Simulation summary

formula	system	functional	remark	thermochemical threshold at 0 K [eV]
TiF₂Cl + F⁻ channel of DEA to gaseous TiF₃Cl	-	ωB97M-V//ωB97X-D3(BJ)	not checked against measurements	2.10
gas-phase dissociative electron attachment e⁻ + AlMe2(acac) → AlMe2 + acac⁻	acac: acetylacetonato	B2GP-PLYP-D3(BJ)//ωB97X-D3(BJ)	not checked against measurements	3.20